DFT results

1. GdFe2B2(101) surface (space group No. 139), 13.4 Å film: HSEsol work function 4.69 eV
2. Sc6IrAg5(010) surface (space group No. 65), 14.3 Å film: MVS work function 3.78 eV
3. SrAu4ZnIn(100) surface (space group No. 119), 10.6 Å film: DFT-HSE06 work function 4.47 eV
4. CaNi4Sn6(001) surface (space group No. 121), 14.0 Å film: DFT-r2SCAN work function 4.42 eV
5. Ag2CuInS4 (space group I-4), (100) surface, 14.0 Å film: DFT (LDA) work function 5.45 eV
6. CrN (space group I4/m), (101) surface, 8.5 Å film: DFT (LDA) work function 4.18 eV
7. BaPt2Zn2(100) surface (space group No. 139), 10.8 Å film: HSE12s work function 3.30 eV
8. Co2Ni3As2, (010) film, about 11 Å thick (on the ordered crystal's own axes), with Ru for the outermost Co: N12 work function 4.12 eV